amorphous oxide of In and Zn in the atomic ratio 1:2, O atom (neighbours Zn at 1.96 Å (which has 4 O), Zn at 1.99 Å (4 O), In at 2.17 Å (6 O), In at 2.21 Å (5 O); 2.61 Å from the defect) at interstitial H (charge -1; as H on metal; nearest metals Zn at 1.8 Å, In at 2.0 Å, Zn at 2.8 Å, Zn at 3.0 Å and In at 3.0 Å) by r2SCAN ΔSCF (remark: not checked against measurements; a learned potential made the glass; usually not the lowest form at this charge; without the cell's charged background, about 0.2 eV higher per unit of positive charge) -> core-level O 1s binding-energy shift (relative to its element's mean in the defect-free film) -0.55 eV
a-In–Ga–Zn–O with cation ratio In:Ga:Zn = 2:1:2, O atom (neighbours Ga at 1.83 Å (which has 4 O), Zn at 1.93 Å (5 O), In at 2.27 Å (6 O); H at 2.24 Å; 2.24 Å from the defect) at an O vacancy with one H 2.9 Å away (charge -1; as H on metal; the missing O was bonded to 2 Ga and 1 Zn; the metals nearest to the vacant site are In at 2.1 Å, In at 2.1 Å, Zn at 2.2 Å, Zn at 3.3 Å and Ga at 3.4 Å) by HSE06 ΔSCF on r2SCAN geometries (remark: not checked against measurements; a learned potential made the glass; it may ionize in a larger cell; metals trap two of the electrons, and in HSE06 such forms are almost never as stable as charge +1; includes a lasting rearrangement of the glass; without the cell's charged background, about 0.2 eV higher per unit of positive charge) -> core-level O 1s binding-energy shift (relative to its element's mean in the defect-free film) -0.76 eV
GeO2 on Ge(001) (model 2), O atom (bonded to 2 Ge at 1.73 to 1.88 Å with an angle of 138°; 0.0 Å from the defect's centre; 4.4 Å into the amorphous GeO2 from the interface) at an O dangling bond (backed by one Ge) (charge -1; 4.4 Å into the amorphous GeO2 from the interface) in a stack by PBEsol ΔSCF on HSE06 geometries (remark: atoms' shifts narrowly missed their lab check; one small model of the interface) -> core-level O 1s binding-energy shift (relative to the same atom without the defect) -1.32 eV, initial-state part of the O 1s shift (relative to the same atom without the defect) -0.58 eV, final-state (screening) part of the O 1s shift (relative to the same atom without the defect) -0.74 eV
a-In–Ga–Zn–O with cation ratio In:Ga:Zn = 2:1:3, O atom (of a hydroxyl; neighbours Ga at 2.00 Å (which has 5 O), Zn at 2.04 Å (4 O), In at 2.35 Å (6 O); H at 0.974 Å; 0.97 Å from the defect) at interstitial H (charge +1; as a hydroxyl; nearest metals Ga at 2.4 Å, In at 2.5 Å, Zn at 2.6 Å, Zn at 2.7 Å and In at 3.2 Å) by HSE06 ΔSCF on r2SCAN geometries (remark: a learned potential made the glass; includes a lasting rearrangement of the glass; without the cell's charged background, about 0.2 eV higher per unit of positive charge) -> core-level O 1s binding-energy shift (relative to its element's mean in the defect-free film) 1.55 eV
a-Al2O3 between two TaN(001) contacts (4.8 extra O/nm²), O atom (bonded to 3 Al at 1.75 to 1.84 Å; 2.8 Å from the defect's centre; 3.6 Å into the amorphous Al2O3 from the electrode's outer plane) at interstitial O (2.0 Å into the amorphous Al2O3 from the electrode's outer plane) in a stack by LAK ΔSCF on r2SCAN geometries (remark: atoms' shifts narrowly missed their lab check; one small model of the interface; the stack has a lower, rebuilt form; includes a wider rearrangement of the stack; atoms move off their sites; the shift's zero is unsure by a few tenths of an eV) -> core-level O 1s binding-energy shift (relative to the mean line 3 to 5.5 Å from the metal in the amorphous Al2O3 without the defect) -0.92 eV
amorphous SiO2 layer between (110)-oriented molybdenum electrodes with an additional 1.8 oxygen atoms per square nanometre, O atom (bonded to 2 Si at 1.65 Å with an angle of 123°; 2.9 Å from the defect's centre; 3.3 Å into the amorphous SiO2 from the electrode's outer plane) at C on O's site (1.4 Å outside the electrode's outer plane) in a stack by PBEsol ΔSCF on r2SCAN geometries (remark: atoms' shifts narrowly missed their lab check; one small model of the interface; the stack has a lower, rebuilt form; the shift's zero is unsure by a few tenths of an eV) -> core-level O 1s binding-energy shift (relative to the mean line 3 to 5.5 Å from the metal in the amorphous SiO2 without the defect) -0.75 eV, initial-state part of the O 1s shift (relative to the mean line 3 to 5.5 Å from the metal in the amorphous SiO2 without the defect) 0.02 eV, final-state (screening) part of the O 1s shift (relative to the mean line 3 to 5.5 Å from the metal in the amorphous SiO2 without the defect) -0.77 eV
amorphous Al2O3 between Mo(110) electrodes with 6.2 more O per nm², O atom (bonded to 1 Al at 1.76 Å and 2 Mo at 2.06 to 2.10 Å; 3.6 Å from the defect's centre; 1.9 Å into the amorphous Al2O3 from the electrode's outer plane) at interstitial C (in the electrode's outer plane) in a stack by LAK ΔSCF on r2SCAN geometries (remark: atoms' shifts narrowly missed their lab check; one small model of the interface; the stack has a lower, rebuilt form; includes a wider rearrangement of the stack) -> core-level O 1s binding-energy shift (relative to the same atom without the defect) -0.66 eV
amorphous In-Zn oxide (In:Zn = 1:5), O atom (neighbours Zn at 1.96 Å (which has 4 O), Zn at 1.99 Å (4 O), Zn at 2.00 Å (4 O), In at 2.12 Å (5 O)), defect-free, quenched sample 5 by LAK ΔSCF on r2SCAN geometries (remark: not checked against measurements; a learned potential made the glass) -> core-level O 1s binding-energy shift (relative to its element's mean in the defect-free film) 0.00 eV
a-Al2O3-coated a-InGaZnO4, O atom (bonded to 3 Al at 1.73 to 1.94 Å; 2.5 Å from the defect's centre; 5.1 Å into the amorphous Al2O3 from the interface) at an O vacancy (charge +2; 5.1 Å into the amorphous Al2O3 from the interface) in a stack by HSE06 ΔSCF (remark: atoms' shifts narrowly missed their lab check; one small model of the interface; includes a wider rearrangement of the stack) -> core-level O 1s binding-energy shift (relative to the mean line inside the amorphous Al2O3 without the defect) 0.36 eV
SiO2/Si3N4 interface, added O atom (bonded to 2 Si at 1.60 to 1.62 Å with an angle of 125°; 0.7 Å into the amorphous SiO2 from the interface) at a Si dangling bond (backed by two N and one O) with added O (charge -1; 0.1 Å into the amorphous Si3N4 from the interface) in a stack by PBEsol ΔSCF on HSE06 geometries (remark: atoms' shifts narrowly missed their lab check; one small model of the interface; a lower structure may be missing) -> core-level O 1s binding-energy shift (relative to the mean line inside the amorphous SiO2 without the defect) -0.82 eV, initial-state part of the O 1s shift (relative to the mean line inside the amorphous SiO2 without the defect) -0.54 eV, final-state (screening) part of the O 1s shift (relative to the mean line inside the amorphous SiO2 without the defect) -0.28 eV
α-cristobalite SiO2(101) with 2.4 OSiMe3 and 2.4 OH per nm², O atom (in a molecule with no bond to the surface; bonded to H and S; donating an H bond to O) of intact adsorbed MeSO3H, coverage 0.61 per nm² by HSE06 ΔSCF on r2SCAN+rVV10 geometries (remark: not checked against measurements; one of several forms of this termination) -> core-level O 1s binding-energy shift (relative to O bonded to H and S in gaseous MeSO3H) -1.81 eV
monoclinic hafnium oxide, Sc–Cu complex (Sc_Hf–Cu_i), charge 0, atom: O with 1 Cu at 2.05 Å, 3 Hf at 2.18 to 2.28 Å and 1 Sc at 2.28 Å, 2.0 Å from the defect by HSE06 ΔSCF on r2SCAN geometries (remark: such values missed their lab check) -> core-level O 1s binding-energy shift (relative to the same site in the perfect crystal) 0.04 eV, core-level O 1s binding-energy shift (relative to the mean over O's sites in the perfect crystal) 0.30 eV
amorphous ZrO2 on amorphous Al2O3, O atom (bonded to 1 H at 1.01 Å, 1 Al at 1.82 Å and 1 Zr at 2.41 Å; bonded to the added H; 1.0 Å into the amorphous Al2O3 from the interface) at interstitial H (charge +1; 1.8 Å into the amorphous Al2O3 from the interface) in a stack by PBEsol ΔSCF on HSE06 geometries (remark: atoms' shifts narrowly missed their lab check; one small model of the interface) -> core-level O 1s binding-energy shift (relative to the same atom without the defect) 1.46 eV, initial-state part of the O 1s shift (relative to the same atom without the defect) 1.00 eV, final-state (screening) part of the O 1s shift (relative to the same atom without the defect) 0.46 eV
clean Cu(111), O atom (bonded to S) of intact adsorbed MeSO3H, coverage 1.14 × 10¹⁴ cm⁻² by PBEsol ΔSCF on r2SCAN+rVV10 geometries (remark: not checked against measurements) -> core-level O 1s binding-energy shift (relative to O bonded to S in gaseous MeSO3H, 1.43 Å from its heavy neighbour, after adding the adsorbate-free surface's work function) -1.44 eV
bare (001) surface of C54-TiSi2, O atom (bonded to C, and to Ti of the surface) of intact adsorbed COS, coverage 0.64 × 10¹⁴ cm⁻² by PBEsol ΔSCF on r2SCAN+rVV10 geometries (remark: not checked against measurements; the thin slab distorts; the surface is metastable, as it has a lower form; partly dissociated, with a bond stretched by over 18%) -> core-level O 1s binding-energy shift (relative to O bonded to C in gaseous COS, after adding the adsorbate-free surface's work function) -5.57 eV
hydroxylated wurtzite ZnO(0001), with 5.6 bridging OH per nm², O atom (in C2H5O; bonded to C, and to 3 Zn of the surface) of the adsorbed product of the step OH* + EtOH → OEt* + H2O, coverage 0.92 per nm² by r2SCAN ΔSCF on r2SCAN+rVV10 geometries (remark: not checked against measurements; the slab has an unscreened polarization field; the product may have lower forms) -> core-level O 1s binding-energy shift (relative to O bonded to H and C in gaseous EtOH) -4.52 eV, initial-state part of the O 1s shift (relative to O bonded to H and C in gaseous EtOH) -1.56 eV, final-state (screening) part of the O 1s shift (relative to O bonded to H and C in gaseous EtOH) -2.96 eV
TiN(001)–monoclinic HfO2(010)–TiN(001) sandwich structure, added O atom (bonded to 6 Ti at 2.18 to 2.21 Å; 4.2 Å into the electrode from the electrode's outer plane) at O on N's site (4.2 Å into the electrode from the electrode's outer plane) in a stack by LAK ΔSCF on r2SCAN geometries (remark: atoms' shifts narrowly missed their lab check; one small model of the interface; the stack has a lower, rebuilt form; the shift's zero is unsure by a few tenths of an eV; includes this model's interface dipole) -> core-level O 1s binding-energy shift (relative to the mean line 3 to 5.5 Å from the metal in the monoclinic HfO2(010) without the defect) -0.03 eV
Ir(111) with one fcc-bound O atom per four top-layer Ir atoms (2×2 periodicity), O atom (bonded to C; one of 2 alike) of intact adsorbed CoCp(CO)2, coverage 0.98 × 10¹⁴ cm⁻² by r2SCAN ΔSCF on r2SCAN+rVV10 geometries (remark: not checked against measurements; at best metastable, as a reacted form is lower; a bond of the surface opens) -> core-level O 1s binding-energy shift (relative to O bonded to C in gaseous CoCp(CO)2, after adding the adsorbate-free surface's work function) -2.17 eV, initial-state part of the O 1s shift (relative to O bonded to C in gaseous CoCp(CO)2, after adding the adsorbate-free surface's work function) 0.51 eV, final-state (screening) part of the O 1s shift (relative to O bonded to C in gaseous CoCp(CO)2, after adding the adsorbate-free surface's work function) -2.68 eV
clean β-Ga2O3(010) slab, O atom (bonded to Mo, and to Ga of the surface) of intact adsorbed MoO2Cl2, coverage 0.73 × 10¹⁴ cm⁻² by r2SCAN ΔSCF on r2SCAN+rVV10 geometries (remark: not checked against measurements; the surface is metastable, as it has a lower form; at best metastable, as a reacted form is lower; less sure, as electrons probably drifted into a level that the hole pulls down) -> core-level O 1s binding-energy shift (relative to O bonded to Mo in gaseous MoO2Cl2) -1.48 eV, final-state (screening) part of the O 1s shift (relative to O bonded to Mo in gaseous MoO2Cl2) -1.45 eV
SiO2 on Si(001) under 1.5% in-plane biaxial tension, O atom (bonded to 2 Si at 1.63 Å with an angle of 151°; 6.0 Å from the defect's centre; 5.0 Å into the amorphous SiO2 from the other interface) at interstitial H (charge +1; 4.7 Å into the amorphous SiO2 from the interface) in a stack by r2SCAN ΔSCF on HSE06 geometries (remark: atoms' shifts narrowly missed their lab check; one small model of the interface) -> core-level O 1s binding-energy shift (relative to the mean line inside the amorphous SiO2 without the defect) 0.56 eV
a-In–Ga–Zn–O with cation ratio In:Ga:Zn = 2:3:1, O atom (of a hydroxyl; neighbours Ga at 1.94 Å (which has 5 O), Zn at 2.04 Å (6 O); H at 0.981 Å; 0.98 Å from the defect) at interstitial H (charge -1; as a hydroxyl; nearest metals Ga at 2.4 Å, Zn at 2.6 Å, In at 2.8 Å, Ga at 3.0 Å and Ga at 3.1 Å) by HSE06 ΔSCF on r2SCAN geometries (remark: a learned potential made the glass; metals trap two of the electrons, and in HSE06 such forms are almost never as stable as charge +1; includes a lasting rearrangement of the glass; without the cell's charged background, about 0.2 eV higher per unit of positive charge) -> core-level O 1s binding-energy shift (relative to its element's mean in the defect-free film) 0.65 eV
clean (0001) surface of hexagonal La2O3, surface O atom (bonded to H and 3 La; 0.5 Å above the adsorbate-free surface's top heavy atom) beside reacted H2S (split into SH (on La) and H (on O)), coverage 0.83 × 10¹⁴ cm⁻² by PBEsol ΔSCF on r2SCAN+rVV10 geometries (remark: its lab check passed, but had no case like this; the substrate's O line converged slowly; other products may be lower; a little less sure, as it converged slowly) -> core-level O 1s binding-energy shift (relative to the substrate's own line) 2.64 eV
Si4O5N2 layer on the (001) surface of silicon, O atom (bonded to 2 Si at 1.65 to 1.67 Å with an angle of 170°; 1.4 Å from the defect's centre; 2.5 Å into the amorphous Si4O5N2 from the interface) at an O vacancy with added F (charge 0; spin moment 1 μB; 2.1 Å into the amorphous Si4O5N2 from the interface) in a stack by HSE06 ΔSCF (remark: atoms' shifts narrowly missed their lab check; one small model of the interface; the mean of any spin-split line) -> core-level O 1s binding-energy shift (relative to the same atom without the defect) 0.17 eV
zircon-type ZrSiO4, Al–H complex (Al_Si–H_i), charge 0, atom: O with 1 Al at 1.71 Å and 2 Zr at 2.04 to 2.21 Å, 1.7 Å from the defect by PBEsol ΔSCF on r2SCAN geometries (remark: such values missed their lab check) -> core-level O 1s binding-energy shift (relative to the perfect crystal) -0.75 eV